Computed values

When W2Mo2STe7 (Pm) (+2% uniaxial strain along [100], other dimensions held) is calculated with rev-vdW-DF2, the hole mass (harmonic mean over directions) is 1.896 m_e, the energy relative to the unstrained cell is 3.825 meV/atom and the uniaxial stress, positive in tension is 2.537 GPa.